DFT results

rev-vdW-DF2 predicts that the sublimation Cu4(C3H9O3P)4(O2CCF3)4(s) → Cu4(C3H9O3P)4(O2CCF3)4(g) (C3H9O3P has SMILES COP(OC)OC) (molecular crystal, space group P-1, 2 formula units per primitive cell, an ordered model of a disordered crystal) (remark: this method missed its lab check on differences between like compounds; this functional's sublimation energies depend on the pseudopotentials) has a static sublimation energy (no vibrations) of 227.3 kJ/mol, a sublimation enthalpy at 298 K of 220.5 kJ/mol, an energy to separate the crystal into unrelaxed molecules of 268.1 kJ/mol and an energy change of a free molecule on relaxing from its shape in the crystal of -40.8 kJ/mol.

RPBE//rev-vdW-DF2 gives the reaction N(CH3)2* + HI* → HN(CH3)2* + I* on Mo(110) (remark: not checked against measurements) a reaction energy (each species adsorbed separately) of -1.89 eV.

ωB97M-V//r2SCAN+rVV10 gives the reaction Ru(tmm)(CO)3 → Ru(tmm)(CO)2* + CO (Ru(tmm)(CO)3 = tricarbonyl(trimethylenemethane)ruthenium) on alpha-cristobalite SiO2(101) with a surface Cl concentration of 4.9 atoms nm⁻² (1.63 nm² cell) (remark: r2SCAN+rVV10 missed its lab check on barriers) an activation barrier (from the adsorbed state) of 1.66 eV and a transition-state energy (relative to the separated reactants) of 1.13 eV.

ωB97X-D3(BJ) gives the pre-reaction complex of the gas-phase ligand exchange ReF6 + Al(CH3)3 → Re(CH3)F5 + Al(CH3)2F (doublet) a Al-F distance (bond that the reaction forms) of 2.22 Å and a Al-F Mayer bond order (bond that the reaction forms) of 0.14.

CCSD(T)//ωB97X-D3(BJ) predicts that the gas-phase EI fragmentation SeO2Br + e⁻ → [SeOBr]⁺ + O + 2e⁻ (remark: not checked against measurements) has a thermochemical threshold energy at 0 K of 11.74 eV.

r²SCAN gives Ti substituting for Rh at the Σ3 (111)[1-10] symmetric tilt grain boundary in CsCl-type RhAl (substituting on the most open Rh site, one solute atom per 0.61 nm²) (remark: not checked against measurements) a segregation energy from a substitutional site in bulk RhAl (negative if bound) of -1.19 eV.

LC-ωPBE-D3(BJ)/SMD//B3LYP-D4 predicts that the rupture of the Si–N linkage of Si(NHSiH3)2F-NHSiH3, a molecular model of silicon nitride, by F⁻ together with NH4⁺ in aqueous medium (3 further explicit waters, etchant at 1 mol/L, its parts already together, associative path) (remark: this method missed its lab check; the change with temperature is unreliable; ωB97M-V's Si-N barriers are far below those from measured etch rates) has a log10 of the Eyring rate per bond in s⁻¹ (80 °C, 1 mol/L of preassociated etchant) of 3.9.

r2SCAN on r2SCAN+rVV10 geometries gives a C atom (in C5H7O2, which has no bond to the surface; bonded to O and 2 C; one of 2 alike) of reacted acetylacetone (enol) (split into C5H7O2 (with no bond to the surface) and H (on N)) on β-Si3N4 (0001) with surface densities of 6.0 nm⁻² for NH2 and 6.0 nm⁻² for NH (coverage 0.67 per nm²) (remark: other products may be lower) a Bader charge of C (ground state) of 0.83 e, a Bader charge of C (with the core hole, counting its charge) of -0.29 e and an adsorbate's gain of Bader electrons with the core hole (which overstates the charge transfer) of 0.10.